DFT results

Formula  Symmetry  Case  Theory  Result
FeCo$_4$Pd  #156  -  DFT (LDA)  average DOS within approximately ±0.2 eV of the Fermi level 0.963 states/eV per atom; near-E$_F$ spin polarization -56.21 %; max. atomic spin moment m$_s$ 2.602 μ_B
Ta$_4$InC$_2$As  #187  -  DFT-r2SCAN  cell parameter a 3.250 Å; lattice parameter c 13.04 Å; calculated density 13.05 g/cc; mean nearest-neighbour (NN) spacing 2.354 Å
Al$_2$Hf$_2$O$_7$  #12  -  DFT-r2SCAN  cell parameter a 7.511 Å; lattice parameter b 7.253 Å; lattice parameter c 5.217 Å; calculated density 6.407 g/cc; mean nearest-neighbour (NN) spacing 1.805 Å; β (conventional cell) 107.5 °
Ti3SbO2  P-3m1  -  HISS  volume per atom 12.5 Å3/atom
PdPt$_4$  #12  at 8 GPa  LDA (VWN)  average DOS within approximately ±0.2 eV of the Fermi level 1.811 states/eV per atom
TaFe$_4$Cd  #216  -  AM05  average DOS within approximately ±0.2 eV of the Fermi level 0.704 states/eV per atom; near-E$_F$ spin polarization 15.66 %; max. atomic spin moment m$_s$ 1.816 μ_B
Cr$_3$PtN  #115  -  DFT-PBEsol  calculated density 10.96 g/cc; mean nearest-neighbour (NN) spacing 2.049 Å; cell parameter a 3.795 Å; lattice parameter c 3.839 Å; average Cr-site bond length (2 nearest neighbors) 1.907 Å
Ti$_2$Cl$_3$Br$_3$  #38  -  rSCAN  median photon energy of the optical transitions 3.526 eV
BaCaScNbO$_6$  #146  -  DFT-HSE06  theoretical bandgap 4.81 eV
Ir7RhNi2  P3m1  -3% uniaxial strain along [0001]  DFT-HSE06  volume per atom 13.2 Å3/atom
InAl$_5$NAs$_5$  #156  -  M05-2X  theoretical minimum direct band gap 2.054 eV
InAl$_3$Sb$_2$As$_2$  #160  -  r²SCANh  theoretical bandgap 0.58 eV
Nb4V2Mo3  P-3m1  -  DFT-HSE06  average DOS within approximately ±0.2 eV of the Fermi level 0.730 states/eV per atom
TiV$_2$N  #129  -  OFR2  enthalpy of formation -1.02 eV/atom
Ge3SSe3Te2  P3m1  -  r²SCAN+D3(BJ)  volume per atom 23.9 Å3/atom
ScAl5B2N8  P3m1  -  r²SCANh  theoretical bandgap 3.35 eV
Rb$_2$InBiCl$_6$  #146  -  DFT-HSE06  calculated density 3.231 g/cc; mean nearest-neighbour (NN) spacing 2.882 Å; cell parameter a 7.920 Å; lattice parameter c 20.08 Å; average Rb-site bond length (6 nearest neighbors) 3.385 Å
Na3NbS2Se2  Cmm2  -  PET-OMat-S (machine-learned potential)  polycrystalline shear modulus in the Voigt-Reuss-Hill approximation 3.33 GPa; VRH Young's modulus 8.79 GPa; isotropic Poisson ratio (VRH) 0.320; aggregate compressional wave velocity V$_P$ 2.622 km/s; v$_t$ (polycrystal) 1.350 km/s; elastic Debye temperature θ$_D$ 127.9 K
Nb$_6$GaCo  #200  -  DFT-r2SCAN  reflectance R at λ = 589 nm 66.82 %; index of refraction at 589 nm 2.974; extinction coefficient at 589 nm 4.479; index of refraction at 193 nm 1.641; extinction coefficient at 193 nm 2.825
NaCuCoTeSe  #156  -  SOGGA  magnetization M 0.34 Bohr magnetons per atom
UNi$_5$  #216  biaxial ε$_∥$ = +4.5%, (111) plane  BEEF-vdW  strain energy per atom 42.71 meV/atom; avg. in-plane stress (+ = tension) 10.81 GPa
Mo$_3$SSe$_5$  #8  biaxially strained by +1.5% in the (001) plane, cell otherwise fixed  r²SCAN+D3(BJ)  reciprocal of the direction-averaged inverse hole effective mass 0.886 m0; strain energy per atom 3.252 meV/atom; avg. in-plane stress (+ = tension) 1.854 GPa
Co$_2$HfSi$_2$  #139  +3% strain along the [110] axis, no transverse cell relaxation  DFT-HSE06  theoretical bandgap 0.00 eV
CdCoAl$_4$O$_8$  #216  -  DFT (LDA)  magnetization M 0.21 Bohr magnetons per atom